Calculated properties

When BiSb5Te6 [P3m1, No. 156] (+1% [11-20] uniaxial strain) is calculated with PBE+D3(BJ), the energy difference ΔE with respect to the unstrained lattice is 0.513 meV per atom and the uniaxial stress σ (positive in tension) is 0.537 GPa.
We ran DFT (PBE) on GaAl2PAs2 [P3m1] and found that its volume per atom is 22.6 A^3/atom.
We ran r²SCAN+SOC on ZrN2 [Fm-3m] (at 6 GPa) and found that its density of states within about 0.2 eV of the Fermi energy is 0.899 states/eV per atom and its average Fermi velocity is 4.651 10⁵ m/s.
When Sn5SSe4 [R-3m] is calculated with PET-OMAD-S (machine-learned potential), the volume per atom is 25.7 A^3/atom.